We ran HSE06 on tetragonal zirconium niobium silicide Zr$_{2}$NbSi$_{2}$ (space group P4/mbm) and found that its calculated band gap is 0.00 eV.
When the (11-20) surface plane of trigonal radium cadmium arsenide RaCd$_{2}$As$_{2}$ (space group P-3m1) (slab thickness = 4.5 Å) is calculated with HSE06, the calculated band gap is 1.39 eV.
We ran HSE06 on cubic Zr-Nb-Ru compound ZrNbRu$_{2}$ (space group Fm-3m) and found that its calculated band gap is 0.00 eV.
When the (11-20) surface plane of rhombohedral hafnium zirconium vanadium nitride Hf$_{2}$ZrVN$_{4}$ (space group R3m) (slab thickness = 7.9 Å) is calculated with v2-sregTM, the calculated band gap is 0.00 eV.
We ran GGA-PBEsol on the (001) surface plane of monoclinic hafnium titanium nitride Hf$_{2}$TiN$_{2}$ (space group C2/m) (slab thickness = 16.9 Å) and found that its calculated band gap is 0.00 eV.
When the (101) surface plane of tetragonal Sr-Ca-Zn compound Sr$_{4}$CaZn (space group P4/mmm) (slab thickness = 11.5 Å) is calculated with HSE06, the calculated band gap is 0.00 eV.
When a sheet of ScGeTe3 (space group P21/m) (2 layers) is calculated with TM, the calculated band gap is 0.00 eV.
We ran HISS+SOC on a 2D slab of monoclinic TlGeF$_{2}$Br (space group P2$_{1}$/m) (3-layer slab) (remark: doubtful: the cell may not be fully relaxed) and found that its calculated band gap is 3.71 eV.
When hexagonal Ta$_{2}$BP (space group P6$_{3}$/mmc) is calculated with GGA-PBEsol, the calculated band gap is 0.00 eV.
We ran HSE06 on the (010) surface of Sr2CaP4 (space group Fdd2) (8.6 Å film) and found that its calculated band gap is 1.70 eV.
When the (101) surface of Zr4ZnGa (space group P4/mcc) (8.2 Å film) is calculated with MS-PBEl, the calculated band gap is 0.00 eV.
When the (110) surface plane of Br4Cl2RuTl2 (space group C2/m) (film thickness 11.3 Å) is calculated with HSE06, the calculated band gap is 1.22 eV.
We ran GGA-PBEsol on tetragonal Ta-V-Mo compound TaVMo (space group P4/nmm) and found that its calculated band gap is 0.00 eV.
We ran GGA-PBEsol on the (100) surface of Pb4CdTe5 (space group C2/m) (11.6 Å film) and found that its calculated band gap is 0.30 eV.
When the (100) surface plane of orthorhombic ordered Hg$_{0.5}$Zn$_{0.5}$Se (space group Pna2$_{1}$) (slab thickness = 14.3 Å) is calculated with HLE16, the calculated band gap is 1.59 eV.
We ran HSE06 on TaMoRh8 (space group Cmmm) and found that its calculated band gap is 0.00 eV.
We ran HSE12s on Au3AgSn2 (space group Cmcm) and found that its calculated band gap is 0.00 eV.
We ran r²SCAN on orthorhombic Ti-Ta-Al compound TiTaAl$_{4}$ (space group Cmcm) and found that its calculated band gap is 0.00 eV.
We ran HSE12s on the (010) surface plane of monoclinic sodium cobalt nickel oxide NaCoNi$_{2}$O$_{6}$ (space group C2/m) (slab thickness = 12.5 Å) and found that its calculated band gap is 2.35 eV.
When a sheet of Al3B5N5P3 (space group Cm) (2 layers) is calculated with HSEsol (remark: doubtful: the cell may not be fully relaxed), the calculated band gap is 1.38 eV.
When rhombohedral Ta-Mo compound Ta$_{5}$Mo$_{2}$ (space group R-3m) is calculated with HSE06, the calculated band gap is 0.00 eV.
When the (100) surface of ScTaCo2Bi2 (space group Pmn21) (8.6 Å film) is calculated with LDA (remark: doubtful: the gap is so narrow that the bands may be crossed or inverted), the calculated band gap is 0.13 eV.
We ran r²SCAN on the (100) surface plane of tetragonal Ba-Ca compound Ba$_{8}$Ca (space group I4/mmm) (slab thickness = 12.8 Å) and found that its calculated band gap is 0.00 eV.
When a 2D slab of trigonal Ge$_{2}$Bi$_{2}$Se$_{5}$ (space group P-3m1) (1L nanosheet) is calculated with evGW0@r²SCAN, the calculated band gap is 1.02 eV.